Calculated properties

PBEsol predicts that Hf₀.₅Zr₀.₅O₂:(Y,H) in the polar Pca2₁ phase, 6.25% cation-site Y and 3.12% anion-site H (zero stress, single Hf₁₅Zr₁₅Y₂O₆₂H₂ SQS, homogeneous polarization switching via Pbcm, O ions crossing the cation planes) (remark: not checked against measurements) has an energy barrier for polarization reversal of 145.0 meV per formula unit, an energy of the polarization-reversed state with respect to the starting state, for a fixed dopant arrangement of 1.0 meV per formula unit and a ferroelectric polarization P_s along c, half of the total reversal 2P_s of 65.9 μC/cm².